DFT results

Calculations on LuB$_{2}$C$_{2}$ [No. 127] (sheared by +4.5% between the [110] and [001] axes) with DFT-LDA yield an electronic density of states near the Fermi level (within about 0.2 eV) of 0.162 states/eV per atom. Calculations on TiSiGe [Amm2] with MGGAC yield an electronic density of states near the Fermi level (within about 0.2 eV) of 0.238 states/eV per atom.